DFT results

a-SiO<sub>2</sub> with OH:Si = 1:6 (Si<sub>36</sub>O<sub>75</sub>H<sub>6</sub> cell), reaction Si-O + H2O → Si-OH + H-O of one molecule with one Si-O bond, at one 1.62 Å bond picked as typical, with the attacked Si bonded to 4 O, and the leaving O to 2 Si at an angle of 142° to the bond | r²SCAN+rVV10 (remark: barely checked against measurements; the glass is a bond-switching model; probably about 0.2 eV too low, to judge by coupled cluster on molecules) | E<sub>TS</sub> (vs. free gas + empty glass) 1.14 eV | E<sub>a</sub> (from the molecule's lowest state next to the bond) 1.88 eV
Cu [Fm-3m, #225], hafnium on a copper site at a coherent twin boundary (CTB) on (111) | PBEsol on r²SCAN geometries (remark: not checked against measurements) | E<sub>seg</sub> at the site nearest the fault plane, negative for binding 0.005 eV | E<sub>seg</sub> at the most stable site near the fault, negative for binding -0.024 eV
Al(C<sub>2</sub>H<sub>5</sub>)<sub>2</sub>F(ads) → Al(C<sub>2</sub>H<sub>5</sub>)<sub>2</sub>(ads) + F(ads) on Al-terminated RuAl(100) | harmonic transition-state theory on optB88-vdW//rev-vdW-DF2 (remark: the same calculation in rev-vdW-DF2 missed its lab check on barriers) | base-10 logarithm of the forward reaction rate constant in s⁻¹ at 200 °C 3.3 | base-10 logarithm of the forward reaction rate constant in s⁻¹ at 300 °C 5.1 | base-10 logarithm of the forward reaction rate constant in s⁻¹ at 400 °C 6.3 | log10(k<sub>rev</sub>/s⁻¹) at 300 °C, per site at unit coverages 10.9 | log10 of the probability of reaction per surface impingement from the gas at 300 °C 0.0
gas-phase dissociative electron attachment e⁻ + Hf(NMe2)3(NEtMe) → Hf(NMe2)3⁻ + NEtMe | ωB97M-V//ωB97X-D3(BJ) (remark: not checked against measurements) | minimum energy thermochemically required for the reaction at 0 K 4.06 eV
InGaZnO4 [P2/m], Zn on In's site, Ga and Zn ordered in rows, charge 0, spin 1/2, on the In site with 6 O at a mean 2.19 Å, about C2h symmetry, nucleus: In with 6 O at 2.16 to 2.23 Å, 2.18 Å from the atom with the most spin, mean of 4 alike | HSE06 (remark: the isotropic part lacks core polarization) | A(¹¹⁵In) principal value (smallest in magnitude) -36.7 MHz | indium-115 hyperfine tensor eigenvalue with the second-largest absolute value -37.0 MHz | ¹¹⁵In hyperfine A-tensor eigenvalue with the largest absolute value -37.9 MHz
an O vacancy with added 2 H near the interface of amorphous Al2O3 on amorphous InGaZn4O7, 0.1 Å into the amorphous Al2O3 from interface 1 | r²SCAN (remark: one site in one model; a nearby site is lower; a lower state of another sort isn't counted; a lower structure may be missing; the passivant doesn't stay bonded at the defect; not checked against measurements) | H binding energy, positive when bound, referenced to 2 separate H_i 4.5 Å into a-Al<sub>2</sub>O<sub>3</sub>, E<sub>F</sub> at the VBM of a-InGaZn<sub>4</sub>O<sub>7</sub> -1.87 eV | interstitial-H binding energy (positive if bound) relative to 2 separate H_i 4.5 Å into amorphous Al<sub>2</sub>O<sub>3</sub>, Fermi energy at the a-InGaZn<sub>4</sub>O<sub>7</sub> gap center -1.87 eV
gaseous AlMe3(NCMe), name: (acetonitrile)trimethylaluminium | ωB97M-V//ωB97X-D3(BJ) (remark: not checked against measurements) | vertical ionization energy 8.65 eV | IE_ad 7.66 eV | adiabatic electron affinity (AEA) 0.44 eV | anion vertical detachment energy 1.95 eV
HN(CH<sub>3</sub>)<sub>2</sub> ligand loss from Ta(HN(CH<sub>3</sub>)<sub>2</sub>)(NH)* to give Ta(NH)* and HN(CH<sub>3</sub>)<sub>2</sub>* on the N-terminated ε-TaN(10-11) surface | rev-vdW-DF2 (remark: the barrier may be too low, as DFT didn't follow the whole path; the barrier may be far too high, as the path may not begin at the reactant's lowest pose) | d<sub>TS</sub>(Ta-N), breaking bond 2.99 angstrom | transition-state imaginary-mode wavenumber with immobile slab atoms, sign dropped 82 cm^-1 | transition-state net Bader charge of the adsorbate 0.54 e | ZPE difference between transition state and initial state -0.04 eV
Si [Fd-3m, #227], Si knock-on, bonded to 4 Si, 144-atom cell at 0 K, kicked about 3° off [111], 3° from pointing at a bonded neighbour, on a line that passes 0.1 Å from the Si atom 2.4 Å ahead, one trajectory after a recoil of 13.1 eV | r²SCAN molecular dynamics | distance of the primary knock-on atom (PKA) from its initial position at 36.44 fs 0.55 angstrom | distance of the primary knock-on atom (PKA) from its initial position at 55.87 fs 0.13 angstrom | distance of the primary knock-on atom (PKA) from its initial position at 84.31 fs 0.14 angstrom
amorphous Al2O3 with 7.2 OH per nm², O atom (bonded to C and Si, and to Al of the surface) of intact adsorbed SiMe3(OMe), coverage 0.90 per nm² | HSE06 ΔSCF on r²SCAN+rVV10 geometries (remark: not checked against measurements; one small patch, and a learned potential made the glass; the surface is metastable, as it has a lower form) | core-level O 1s binding-energy shift (relative to O bonded to C and Si in gaseous SiMe3(OMe)) 1.03 eV
pair of neutral Ar and Zn atoms in vacuum, lowest electronic state found, spin-unrestricted | scalar-relativistic Hartree-Fock (remark: unlike r2SCAN's) | net number of unpaired electrons at 0.35 Å 2
amorphous indium gallium oxide with an atomic In:Ga ratio of 1:5, O atom (bonded to 3 Ga; 3.48 Å from the defect) at an O vacancy holding one H (charge +1; as H on metal; the missing O was bonded to 3 Ga; nearest metals Ga at 1.8 Å, Ga at 2.2 Å, Ga at 2.3 Å, Ga at 2.8 Å and Ga at 3.4 Å) | r²SCAN (remark: not checked against measurements; a learned potential made the glass; without the cell's charged background, about 0.2 eV higher per unit of positive charge; with the core hole its sign may differ) | initial-state oxygen 1s core-electron binding energy minus its mean value in the film without defects 0.07 eV | defect-induced initial-state shift in the O 1s binding energy of the same atom -0.02 eV
the gas-phase dissociation In(tBu)3 → In(tBu)2 + tBu | PBE0-D3(BJ)//ωB97X-D3(BJ) (remark: not checked against measurements) | bond cleavage energy at 0 K 1.89 eV
hexagonal SiC (4H, P6₃mc) with 1.3×10²¹ Ge atoms/cm³ occupying 2.78% of the C positions, periodic array of neutral dopants, site beside 4 Si (quasi-cubic), at the undoped r2SCAN lattice, site symmetry 3m, no spin-orbit coupling | LAK on r²SCAN geometries (remark: not checked against measurements; another form is close in energy, and other methods may prefer it) | zone-folding-corrected conduction-band group velocity relative to the undoped band's, at the Fermi level that one electron per dopant would give 0.99 | spectral weight of the unfolded conduction band at the level corresponding to one electron per dopant 94 % | Ge character of the CB (at E<sub>F</sub> for 1 e⁻ per dopant) 1.9 % | projected weight of the undoped conduction band on the atom to be replaced, at the level one electron per dopant would reach 1.0 %
short-circuited metal-ferroelectric-metal capacitor of P4mm PbTiO<sub>3</sub>(001) with SrO-terminated SrRuO<sub>3</sub>(001) as the metal, 17 cation planes thick, ending in TiO2, cubic perovskite SrRuO3 strained to fit the film, abrupt single-domain model, with Zr in place of all the outermost cations at its top interface | LDA on r²SCAN+rVV10 geometries (remark: not checked against measurements; sensitive to spin; a band edge is near the Fermi level in r2SCAN+rVV10, so carriers may spill into the film; carriers spilled into the film in r2SCAN+rVV10, so barriers and fields reflect a pinned band edge, not the interface) | ferroelectric modulation of the two-interface mean electron barrier (P↑ minus P↓) 0.45 eV
D8m W<sub>5</sub>Si<sub>3</sub>, r2SCAN structure | PBEsol | resistivity–mean free path product for transport along a, constant-λ approximation 14.6 ×10⁻¹⁶ Ω m² | product of bulk resistivity and electron mean free path for current along c, with constant mean free path 17.0 ×10⁻¹⁶ Ω m² | constant-mean-free-path ρλ (harmonic mean over the three principal axes) 15.3 ×10⁻¹⁶ Ω m²